With hybrid DFT (HSE06), we obtain for Zn2MgO3 [P3m1] (ordered P3m1 structure with 17% unlike-atom pairs) (remark: doubtful: it includes the strain energy of another functional's geometry) a configurational energy relative to the ordered P3m1 structure containing 33% unlike pairs of 2.274 meV/atom.
With DFT (PBEsol), we obtain for ZnCd2Te3 [P6_3mc] (remark: doubtful: it includes the strain energy of another functional's geometry) a configurational energy relative to the ordered P3m1 structure containing 33% unlike pairs of 0.059 meV/atom.